Calculations on an In$_{\mathrm{Si}}$-Pt$_{\mathrm{Si}}$ pair in Si (total magnetic moment 0 μB for q = +1 and 1 μB for q = 0) with HSE06 (remark: such values missed their lab check) yield an E$_{rel}$ (q = +1, from the q = 0 geometry) of 0.14 eV, a Huang–Rhys S of the final charge state +1 after a vertical transition at the geometry of charge state 0 of 12, an effective phonon energy at charge +1, +1/0 configuration coordinate of 11 meV, an E$_{rel}$ (q = 0, from the q = +1 geometry) of 0.15 eV, a Huang–Rhys S of the final charge state 0 after a vertical transition at the geometry of charge state +1 of 14 and an effective phonon energy at charge 0, +1/0 configuration coordinate of 11 meV.

With HSE06, we obtain for Li on Ga's site next to Mg on Ga's site in wurtzite GaN (space group P63mc) (net spin 1 μB at charge 0 and 2 μB at charge -1, in a metastable form at charge 0) (remark: may be a broken-symmetry spin state; from an extrapolated curve; such values missed their lab check) an E$_{rel}$ (q = 0, from the q = -1 geometry) of 0.54 eV and a Huang–Rhys S of the final charge state 0 after a vertical transition at the geometry of charge state -1 of 14.

Calculations on N on O's site in HfO2 (space group Pca21) (on the O site with 3 Hf neighbours at a mean 2.10 Å, net spin 0 μB at charge +3 and 1 μB at charge +2) with HSE06 (remark: it has rearranged away from the named sites; a lower electronic state was found; such values missed their lab check) yield an E$_{rel}$ (q = +3, from the q = +2 geometry) of 2.33 eV and an E$_{rel}$ (q = +2, from the q = +3 geometry) of 3.84 eV.

With DD-r²SCAN, we obtain for the Tc$_{\mathrm{Zr}}$ defect in monoclinic ZrO$_{2}$ (total magnetic moment 2 μB for q = +1 and 3 μB for q = 0) (remark: such values missed their lab check) an E$_{rel}$ (q = +1, from the q = 0 geometry) of 1.31 eV, a Huang–Rhys S of the final charge state +1 after a vertical transition at the geometry of charge state 0 of 31, an effective phonon energy at charge +1, +1/0 configuration coordinate of 37 meV, an E$_{rel}$ (q = 0, from the q = +1 geometry) of 1.62 eV, a Huang–Rhys S of the final charge state 0 after a vertical transition at the geometry of charge state +1 of 51 and an effective phonon energy at charge 0, +1/0 configuration coordinate of 28 meV.

Calculations on the Au$_{\mathrm{Si}}$ defect in 3C-SiC (total magnetic moment 2 μB for q = +1 and 3 μB for q = 0) with r²SCAN (remark: such values missed their lab check) yield an E$_{rel}$ (q = +1, from the q = 0 geometry) of 0.18 eV, a Huang–Rhys S of the final charge state +1 after a vertical transition at the geometry of charge state 0 of 2.7, an effective phonon energy at charge +1, +1/0 configuration coordinate of 49 meV, an E$_{rel}$ (q = 0, from the q = +1 geometry) of 0.20 eV, a Huang–Rhys S of the final charge state 0 after a vertical transition at the geometry of charge state +1 of 2.9 and an effective phonon energy at charge 0, +1/0 configuration coordinate of 55 meV.

With HISS, we obtain for the N$_{\mathrm{O}}$ defect in cubic Sc$_{2}$O$_{3}$ (space group Ia$\bar{3}$, cubic) (total magnetic moment 1 μB for q = +2 and 0 μB for q = +1) (remark: such values missed their lab check) an E$_{rel}$ (q = +2, from the q = +1 geometry) of 1.44 eV, a Huang–Rhys S of the final charge state +2 after a vertical transition at the geometry of charge state +1 of 23, an effective phonon energy at charge +2, +2/+1 configuration coordinate of 60 meV, an E$_{rel}$ (q = +1, from the q = +2 geometry) of 1.39 eV, a Huang–Rhys S of the final charge state +1 after a vertical transition at the geometry of charge state +2 of 23 and an effective phonon energy at charge +1, +2/+1 configuration coordinate of 55 meV.

With DD-r²SCAN, we obtain for Zn on Ga's site next to a vacancy of Ga in InGaZnO4 (space group P2/m) (with its cations ordered, net spin 2 μB at charge 0 and 1 μB at charge -1) (remark: such values missed their lab check) an E$_{rel}$ (q = 0, from the q = -1 geometry) of 1.54 eV and an E$_{rel}$ (q = -1, from the q = 0 geometry) of 1.83 eV.

With DD-r²SCAN, we obtain for a Zn$_{\mathrm{Al}}$-H$_{\mathrm{i}}$ pair in AlN (spin-polarized, total moment 0 μB at charge state 0 and 1 μB at charge state -1, not the lowest-energy structure but a metastable one at charge state 0) (remark: one charge is never the lowest (negative U); such values missed their lab check) an E$_{rel}$ (q = 0, from the q = -1 geometry) of 4.42 eV.

With DD-r²SCAN, we obtain for a B$_{\mathrm{Ga}}$-V$_{\mathrm{As}}$ pair in GaAs (spin-polarized, total moment 1 μB at charge state 0 and 0 μB at charge state -1, not the lowest-energy structure but a metastable one at charge state 0) (remark: the same atoms are lower as another defect; a lower electronic state was found; the pair isn't bound at some charges; such values missed their lab check) an E$_{rel}$ (q = 0, from the q = -1 geometry) of 0.39 eV and an E$_{rel}$ (q = -1, from the q = 0 geometry) of 0.50 eV.

Calculations on the Cu$_{\mathrm{Ge}}$ defect in argutite (GeO$_{2}$) (total magnetic moment 2 μB for q = -1 and 1 μB for q = -2) with HSE06 (remark: such values missed their lab check) yield an E$_{rel}$ (q = -1, from the q = -2 geometry) of 0.85 eV, a Huang–Rhys S of the final charge state -1 after a vertical transition at the geometry of charge state -2 of 12, an effective phonon energy at charge -1, -1/-2 configuration coordinate of 62 meV, an E$_{rel}$ (q = -2, from the q = -1 geometry) of 0.88 eV, a Huang–Rhys S of the final charge state -2 after a vertical transition at the geometry of charge state -1 of 12 and an effective phonon energy at charge -2, -1/-2 configuration coordinate of 63 meV.

With r²SCAN, we obtain for the H$_{\mathrm{i}}$ defect in 2H-MoS$_{2}$ (space group P6$_{3}$/mmc, hexagonal) (total magnetic moment 0 μB for q = +1 and 1 μB for q = 0) (remark: such values missed their lab check) an E$_{rel}$ (q = +1, from the q = 0 geometry) of 0.59 eV.

Calculations on Cu on La's site in hexagonal La2O3 (space group P-3m1) (net spin 0 μB at charge 0 and 1 μB at charge -1) with HISS (remark: it has rearranged away from the named sites; such values missed their lab check) yield an E$_{rel}$ (q = 0, from the q = -1 geometry) of 1.36 eV, a Huang–Rhys S of the final charge state 0 after a vertical transition at the geometry of charge state -1 of 30, an effective phonon energy at charge 0, 0/-1 configuration coordinate of 42 meV, an E$_{rel}$ (q = -1, from the q = 0 geometry) of 1.41 eV, a Huang–Rhys S of the final charge state -1 after a vertical transition at the geometry of charge state 0 of 37 and an effective phonon energy at charge -1, 0/-1 configuration coordinate of 35 meV.

With HISS, we obtain for the Sn$_{\mathrm{Zn}}$ defect in ZnSe (total magnetic moment 1 μB for q = +1 and 0 μB for q = 0) (remark: such values missed their lab check) an E$_{rel}$ (q = +1, from the q = 0 geometry) of 0.45 eV, a Huang–Rhys S of the final charge state +1 after a vertical transition at the geometry of charge state 0 of 22, an effective phonon energy at charge +1, +1/0 configuration coordinate of 19 meV, an E$_{rel}$ (q = 0, from the q = +1 geometry) of 0.48 eV, a Huang–Rhys S of the final charge state 0 after a vertical transition at the geometry of charge state +1 of 24 and an effective phonon energy at charge 0, +1/0 configuration coordinate of 19 meV.

With r²SCAN, we obtain for the Co$_{\mathrm{Ti}}$ defect in anatase TiO$_{2}$ (space group I4$_{1}$/amd, tetragonal) (spin-polarized, total moment 3 μB at charge state +2 and 2 μB at charge state +1, not the lowest-energy structure but a metastable one at charge state +2) (remark: the same atoms are lower as another defect; from an extrapolated curve; such values missed their lab check) an E$_{rel}$ (q = +2, from the q = +1 geometry) of 0.59 eV and a Huang–Rhys S of the final charge state +2 after a vertical transition at the geometry of charge state +1 of 13.

With DD-r²SCAN, we obtain for the V$_{\mathrm{S}}$ defect in 2H-WS$_{2}$ (space group P6$_{3}$/mmc, hexagonal) (total magnetic moment 0 μB for q = 0 and 1 μB for q = -1) (remark: such values missed their lab check) an E$_{rel}$ (q = 0, from the q = -1 geometry) of 0.10 eV, a Huang–Rhys S of the final charge state 0 after a vertical transition at the geometry of charge state -1 of 5.9, an effective phonon energy at charge 0, 0/-1 configuration coordinate of 17 meV, an E$_{rel}$ (q = -1, from the q = 0 geometry) of 0.10 eV, a Huang–Rhys S of the final charge state -1 after a vertical transition at the geometry of charge state 0 of 6.0 and an effective phonon energy at charge -1, 0/-1 configuration coordinate of 17 meV.

Calculations on the Te$_{\mathrm{O}}$ defect in ZnO (total magnetic moment 1 μB for q = +1 and 0 μB for q = 0) with HISS (remark: such values missed their lab check) yield an E$_{rel}$ (q = +1, from the q = 0 geometry) of 0.69 eV, a Huang–Rhys S of the final charge state +1 after a vertical transition at the geometry of charge state 0 of 23, an effective phonon energy at charge +1, +1/0 configuration coordinate of 23 meV, an E$_{rel}$ (q = 0, from the q = +1 geometry) of 0.74 eV, a Huang–Rhys S of the final charge state 0 after a vertical transition at the geometry of charge state +1 of 23 and an effective phonon energy at charge 0, +1/0 configuration coordinate of 26 meV.

Calculations on interstitial H in wurtzite BeO (space group P63mc) (net spin 0 μB at charge +1 and 1 μB at charge 0, in a metastable form at charge 0) with HISS (remark: one charge is never the lowest (negative U); such values missed their lab check) yield an E$_{rel}$ (q = +1, from the q = 0 geometry) of 3.82 eV, a Huang–Rhys S of the final charge state +1 after a vertical transition at the geometry of charge state 0 of 36, an effective phonon energy at charge +1, +1/0 configuration coordinate of 104 meV, an E$_{rel}$ (q = 0, from the q = +1 geometry) of 3.13 eV, a Huang–Rhys S of the final charge state 0 after a vertical transition at the geometry of charge state +1 of 35 and an effective phonon energy at charge 0, +1/0 configuration coordinate of 85 meV.

With DD-r²SCAN, we obtain for Ta on Cd's site in zinc-blende CdTe (space group F-43m) (net spin 1 μB at charge +2 and 2 μB at charge +1) (remark: such values missed their lab check) an E$_{rel}$ (q = +2, from the q = +1 geometry) of 0.25 eV, a Huang–Rhys S of the final charge state +2 after a vertical transition at the geometry of charge state +1 of 17, an effective phonon energy at charge +2, +2/+1 configuration coordinate of 14 meV, an E$_{rel}$ (q = +1, from the q = +2 geometry) of 0.26 eV, a Huang–Rhys S of the final charge state +1 after a vertical transition at the geometry of charge state +2 of 17 and an effective phonon energy at charge +1, +2/+1 configuration coordinate of 15 meV.

Calculations on the C$_{\mathrm{O}}$ defect in rutile SnO$_{2}$ (space group P4$_{2}$/mnm, tetragonal) (spin-polarized, total moment 1 μB at charge state +5 and 0 μB at charge state +4, not the lowest-energy structure but a metastable one at charge state +5) with r²SCAN (remark: it has rearranged away from the named sites; one charge is never the lowest (negative U); the same atoms are lower as another defect; an unsure charge correction; one charge would lose its carrier to a band; from an extrapolated curve; such values missed their lab check) yield an E$_{rel}$ (q = +5, from the q = +4 geometry) of 1.53 eV and a Huang–Rhys S of the final charge state +5 after a vertical transition at the geometry of charge state +4 of 58.

With DD-r²SCAN, we obtain for interstitial Mo in α-Al2O3 (space group R-3c) (net spin 1 μB at charge +5 and 2 μB at charge +4) (remark: the same atoms are lower as another defect; an unsure charge correction; such values missed their lab check) an E$_{rel}$ (q = +5, from the q = +4 geometry) of 1.14 eV, a Huang–Rhys S of the final charge state +5 after a vertical transition at the geometry of charge state +4 of 13, an effective phonon energy at charge +5, +5/+4 configuration coordinate of 78 meV, an E$_{rel}$ (q = +4, from the q = +5 geometry) of 1.18 eV, a Huang–Rhys S of the final charge state +4 after a vertical transition at the geometry of charge state +5 of 14 and an effective phonon energy at charge +4, +5/+4 configuration coordinate of 79 meV.

With HISS, we obtain for a Be$_{\mathrm{C}}$-V$_{\mathrm{C}}$ pair in diamond (C) (total magnetic moment 1 μB for q = +1 and 0 μB for q = 0) (remark: such values missed their lab check) an E$_{rel}$ (q = +1, from the q = 0 geometry) of 0.22 eV, a Huang–Rhys S of the final charge state +1 after a vertical transition at the geometry of charge state 0 of 3.4, an effective phonon energy at charge +1, +1/0 configuration coordinate of 65 meV, an E$_{rel}$ (q = 0, from the q = +1 geometry) of 0.24 eV, a Huang–Rhys S of the final charge state 0 after a vertical transition at the geometry of charge state +1 of 3.5 and an effective phonon energy at charge 0, +1/0 configuration coordinate of 69 meV.

Calculations on Se on O's site in bixbyite In2O3 (space group Ia-3) (net spin 1 μB at charge +1 and 0 μB at charge 0) with r²SCAN (remark: one charge is never the lowest (negative U); such values missed their lab check) yield an E$_{rel}$ (q = +1, from the q = 0 geometry) of 0.69 eV, a Huang–Rhys S of the final charge state +1 after a vertical transition at the geometry of charge state 0 of 28, an effective phonon energy at charge +1, +1/0 configuration coordinate of 19 meV, an E$_{rel}$ (q = 0, from the q = +1 geometry) of 1.02 eV, a Huang–Rhys S of the final charge state 0 after a vertical transition at the geometry of charge state +1 of 38 and an effective phonon energy at charge 0, +1/0 configuration coordinate of 23 meV.

Calculations on a P$_{\mathrm{Ge}}$-Sb$_{\mathrm{Ge}}$ pair in Ge (total magnetic moment 0 μB for q = +2 and 1 μB for q = +1) with HISS (remark: one charge is never the lowest (negative U); the pair isn't bound at some charges; from an extrapolated curve; such values missed their lab check) yield an E$_{rel}$ (q = +1, from the q = +2 geometry) of 0.21 eV and a Huang–Rhys S of the final charge state +1 after a vertical transition at the geometry of charge state +2 of 13.

With r²SCAN, we obtain for F on O's site next to a vacancy of O in alpha-quartz SiO2 (space group P3221) (net spin 1 μB at charge 0 and 0 μB at charge -1, in a metastable form at charge -1) (remark: such values missed their lab check) an E$_{rel}$ (q = 0, from the q = -1 geometry) of 1.42 eV, a Huang–Rhys S of the final charge state 0 after a vertical transition at the geometry of charge state -1 of 35, an effective phonon energy at charge 0, 0/-1 configuration coordinate of 34 meV, an E$_{rel}$ (q = -1, from the q = 0 geometry) of 1.34 eV, a Huang–Rhys S of the final charge state -1 after a vertical transition at the geometry of charge state 0 of 32 and an effective phonon energy at charge -1, 0/-1 configuration coordinate of 35 meV.